Calculated properties

Task: estimate the PBE result for ordered SrZr₀.₅Ti₀.₅O₃ (I4/m, no. 87) (at 6 GPa).
Answer: cell volume per atom 12.7 Å³/atom

Q: What does PBE give for PbCdSeTe (P3m1)?
A: The cell volume per atom is 38.7 Å³/atom.